First-principles data

At the WC level, LaYAl₂O₆ [R32] (remark: doubtful: it includes the strain energy of another functional's geometry) shows a formation energy from the elements of -3.38 eV/atom. At the HSE06 hybrid DFT level, a (100)-oriented surface of Ga₂AlAs₂Sb [I4̄m2] (film 8.4 angstroms in thickness) shows a calculated minimum vertical band gap of 1.520 eV. According to GGA-PBE, neutral V_Ir in rutile IrO₂ (periodic cell with 24 atoms) has a mean density of states in a window of roughly ±0.4 eV centred on EF of 0.542 states/eV per atom. At the optB88-vdW level, neutral V_Hf (site 1 of 4) in HfSSe [P3m1] (periodic cell with 36 atoms) shows a calculated widest band gap in the vicinity of the Fermi level of 0.302 eV and a calculated highest occupied to lowest unoccupied eigenvalue gap of 0.302 eV. At the PBE+rVV10L level, Ag substituting for Ti in TiNbRu2 [P4/mmm] (under +1% of biaxial strain in the (001) plane, 25% Ag) (remark: doubtful) shows a mean density of states in a window of roughly ±0.4 eV centred on EF of 0.495 states/eV per atom. At the SevenNet-0 (machine-learned potential) level, Ge5Si2C [P3m1] (remark: doubtful: it relaxed to a cell whose proportions differ from the given one's by over 8%) shows an atomic volume of 19.0 A^3/atom. According to GGA-PBE, TiMnZnPb [Pmm2] (remark: doubtful: it includes the strain energy of another functional's geometry) has a formation energy from the elements of 0.20 eV/atom. According to PBE+D3(BJ), ordered Hf₀.₅Ti₀.₅Te₂ [P3̄m1] has a lattice parameter a of 3.782 angstrom and a lattice parameter c of 12.89 angstrom.